HSE06 hybrid DFT predicts that a substitutional iodine impurity at the selenium site (ISe) in orthorhombic GeSe (remark: this charge state isn't settled) has a closest iodine–germanium distance, charge state +1 of 2.80 Å, an off-center displacement of I (charge state +1) of 0.06 Å, a closest iodine–germanium distance, charge state -1 of 2.74 Å and an off-center displacement of I (charge state -1) of 0.04 Å.
DD-RSH-CAM predicts that a substitutional iodine impurity at the selenium site (ISe) in cristobalite-like GeSe₂ in I4̄2d has a closest iodine–germanium distance, charge state +1 of 2.66 Å, an off-center displacement of I (charge state +1) of 0.05 Å, a closest iodine–germanium distance, charge state -1 of 2.50 Å, an off-center displacement of I (charge state -1) of 0.17 Å, a closest iodine–germanium distance, charge state -3 of 2.99 Å and an off-center displacement of I (charge state -3) of 1.24 Å.